NbKS₃ in R3m, no. 160
functional: DFT (r2SCAN)
volume: 23.9 Å³/atom